Simulation summary

r²SCAN+rVV10 predicts that the (011) surface of C18H12CuKN2O2 (P-1) (ending in H (out of COH) over H (out of CH2), C (out of CuC2NH), CH (out of C4H), C (out of CH2), N, 2 H (out of CH2), 3 C (out of C4H), CuCNH (out of CuC2NH), CH (out of CH2), C, 2 C, CO (out of COH) and C2H) has an outer atoms move out from slab middle (H) of -0.26 Å.

DFT-r2SCAN gives a (100) slab of orthorhombic La₂SiO₄Se (Pbcm) (Se-terminated, with La beneath) an outer atoms move out from slab middle (Se) of -0.41 Å.

DFT-r2SCAN predicts that a (10-10) slab of beta′-Mg₉Si₅ (terminated by 2 Mg, with Mg₃Si₃ beneath) has an outer atoms move out from slab middle (Mg) of -0.26 Å.

DFT-r2SCAN predicts that the (100) surface of MnCo4Ga5 (P4/mmm) (ending in half a plane of Ga over MnCo4) has an outer atoms move out from slab middle (Ga) of 0.02 Å.

r²SCAN+rVV10 predicts that a (111) slab of cubic cesium hexaiodohafnate (Fm-3m) (CsI₃-terminated, with Hf beneath) has an outer atoms move out from slab middle (I) of 0.02 Å and an outer atoms move out from slab middle (Cs) of -0.27 Å.

r²SCAN+rVV10 predicts that a (101) slab of tetragonal Ba₂OTe (P4/nmm) (Te-terminated, with Ba beneath) has an outer atoms move out from slab middle (Te) of -0.31 Å.

DFT-r2SCAN gives a (10-11) slab of rhombohedral CaSc₃Rh₄ (R-3m) (terminated by half a plane of Ca, with Rh beneath) an outer atoms move out from slab middle (Ca) of 0.28 Å.

r²SCAN+U predicts that a (110) slab of alpha-nickel(II) molybdate (terminated by 2 O, with NiO beneath) has an outer atoms move out from slab middle (O) of 0.02 Å.

r²SCAN+U gives a (10-11) slab of hexagonal FeInO₃ (terminated by half a plane of In, with 2 O beneath) an outer atoms move out from slab middle (In) of -0.51 Å.

DFT-r2SCAN gives a (101) slab of tetragonal DyCoC (P4₂/mmc) (terminated by half a plane of Co, with Dy beneath) an outer atoms move out from slab middle (Co) of -0.58 Å.

r²SCAN+U predicts that a (110) slab of monoclinic Y₂MgMnO₆ (C2/m) (terminated by half a plane of Mg, with O beneath) has an outer atoms move out from slab middle (Mg) of -0.32 Å.

DFT-r2SCAN gives the (10-10) surface of SrLaZn2Si2 (P-3m1) (ending in ZnSi over SrLa) an outer atoms move out from slab middle (Zn) of 0.20 Å and an outer atoms move out from slab middle (Si) of -0.15 Å.